solid Ga(C5H15N2Si)3 (C5H15N2Si has SMILES CN(C)[N-][Si](C)(C)C), molecular crystal, space group P-1, 4 formula units per primitive cell, hypothetical packing copied from the In analogue
functional: PBE0-D4//rev-vdW-DF2
remark: the same calculation in rev-vdW-DF2 missed its lab check on differences between like compounds
magnitude of the static lattice energy (vibrations neglected): 111.1 kJ mol⁻¹
approximate solid-to-gas enthalpy change at 298 K (static energy change − 2RT): 106.2 kJ mol⁻¹
D4 contribution to ΔE_sub (static): 130.7 kJ mol⁻¹

reaction 2 HgI2(s) = Hg2I4(g), layered structure, space group P42/nmc, 2 formula units per primitive cell
functional: rev-vdW-DF2
remark: this method missed its lab check on differences between like compounds; the volume may be wrong, to judge by measurements; this functional's sublimation energies depend on the pseudopotentials
magnitude of the static lattice energy (vibrations neglected): 153.2 kJ mol⁻¹
latent heat of sublimation at 298 K: 148.1 kJ mol⁻¹

solid Bi(C3H5O)3 (C3H5O has SMILES C=CC[O-]), molecules joined by long bonds, space group P-1, 8 formula units per primitive cell, an ordered model of a disordered crystal
functional: rev-vdW-DF2
remark: this method missed its lab check on differences between like compounds; this functional's sublimation energies depend on the pseudopotentials
magnitude of the static lattice energy (vibrations neglected): 166.0 kJ mol⁻¹
approximate solid-to-gas enthalpy change at 298 K (static energy change − 2RT): 161.1 kJ mol⁻¹
E_coh (relative to isolated molecules at the in-crystal geometry): 246.1 kJ mol⁻¹
monomer relaxation energy E(optimized) − E(crystal geometry): -80.1 kJ mol⁻¹

solid C10H30O11Si8 (SMILES C[Si]1(C)O[Si]2(C)O[Si]3(C)O[Si](C)(C)O[Si]4(C)O[Si](C)(O2)O[Si](C)(O1)O[Si](C)(O3)O4), molecular crystal, space group Pnna, 8 formula units per primitive cell
functional: PBE0-D4//rev-vdW-DF2
remark: the same calculation in rev-vdW-DF2 missed its lab check on differences between like compounds
magnitude of the static lattice energy (vibrations neglected): 153.6 kJ mol⁻¹
approximate solid-to-gas enthalpy change at 298 K (static energy change − 2RT): 148.6 kJ mol⁻¹
D4 contribution to ΔE_sub (static): 175.3 kJ mol⁻¹